Computed values

At the r2SCAN meta-GGA level, a Li substitutional on Al in monoclinic Al7BN8 (Cm) (atomically ordered alloy, substitution at the 4b Wyckoff site, 4 neighbouring N atoms, average site–N distance 1.90 Å) (remark: this charge state isn't settled) shows a local moment on the Li atom (charge +1, in its PAW sphere) of 0.01 μB.
At the PBEsol on r2SCAN geometries level, the recoil ejection of Si from the surface of reconstructed β-Si3N4(0001) surface, free of adsorbates (1.50 nm² cell at 0 K, Si with 3 Si-N bonds to the surface lying 0.66 Å below the highest atom, kick at 25° from the outward normal and a random open azimuth) (remark: not checked against measurements) shows a frozen-atom removal energy (to take neutral Si far away with every atom frozen) of 13.82 eV.
According to HSE06 hybrid DFT, interstitial H paired with interstitial F in bixbyite In2O3 (Ia-3) (M_tot = 1 μ_B at q = +1, M_tot = 0 μ_B at q = 0) (remark: the host also self-traps holes; from an extrapolated curve; such barriers missed their lab check, and real ones can be far lower) has a classical capture barrier from the configuration-coordinate curves (hole capture at charge 0) of 0.08 eV and a Marcus capture barrier (hole capture at charge 0) of 0.10 eV.
At the r2SCAN+rVV10 level, the band of the symmetric Si-C stretch of CH3 bonded to Si (mixed with the motion of the slab's own bonds; symmetric Si-O stretch of O bonded to two Si; one mode per cell) at the reacting site after the step O-H* + SiMe3(NMe2) → O-SiMe3* + HNMe2 on dried amorphous SiO2, with strained, exposed Si and 1.4 free OH per nm² (1.5 nm² cell) (remark: not checked against measurements; one small patch, and a learned potential made the glass; the product may have lower forms; less sure, as it couples to atoms that were held) shows an infrared intensity (per cell, field normal to the surface) of 0.0 km/mol.
According to ωB97M-V//ωB97X-D3(BJ), the ligand-exchange pathway from Ta(CH3)3I2 + Al(CH3)3 to Ta(CH3)4I + Al(CH3)2I in the gas phase (remark: not checked against measurements; the saddle lies below the separated products; a lower saddle may exist) has an activation enthalpy at 298 K (from separated reactants, singlet path) of -16.8 kJ/mol.
At the r2SCAN meta-GGA level, Cl on N's site in wurtzite AlN (P63mc) (net spin 0 μB at charge 0 and 1 μB at charge -1) (remark: such values missed their lab check) shows an emission width at 0 K (hole capture at charge -1) of 0.53 eV.
According to r2SCAN+rVV10, a C atom (bonded to 2 H, C and Zn, and to Zr of the surface) of intact adsorbed ZnEt2 on bare monoclinic ZrO2(-111) (coverage 0.75 per nm²) has a bond length C-H of 1.10 Å, a bond length C-C of 1.53 Å, a bond length C-Zn of 2.03 Å, a bond length C-Zr (to the surface) of 2.82 Å and a height above the adsorbate-free surface's top heavy atom of 1.8 Å.
At the HISS level, a vacancy on the Ga sublattice paired with a Zr substitutional on Ga in monoclinic Ga2O3 (4-fold O-coordinated Ga site (mean distance 1.84 Å) and 4-fold O-coordinated Ga site (mean distance 1.84 Å), total magnetic moment 2 μB for q = 0 and 1 μB for q = -1) (remark: it has rearranged away from the named sites; one charge is never the lowest (negative U); such values missed their lab check) shows a vertical emission energy if radiative (electron capture at charge 0) of 1.36 eV and a vertical photoionization energy (electron release from charge -1) of 4.25 eV.